Within MACE-MPA-0 (machine-learned potential), the BeGeAs2 (1 1 0) surface (space group I-42d) (film thickness 3.8 Å) is found to have a surface energy γ of 0.68 J/m2. Within SCAN+rVV10, the ordered CdSe0.5Te0.5 (1 0 0) surface (space group P4/nmm) (film thickness 6.2 Å) (remark: doubtful: it includes the strain energy of another functional's geometry) is found to have a surface energy γ of 0.65 J/m2. Within PET-MAD-S 1.6 (machine-learned potential), the GaPdRhBa2 (1 0 0) surface (space group P4/nmm) (film thickness 8.9 Å) is found to have a surface energy γ of 0.73 J/m2. the Co3Ge2 (10-11) surface (space group R-3m) (film thickness 4.2 Å) was studied in r2SCAN (remark: doubtful), where its surface energy γ equals 1.32 J/m2.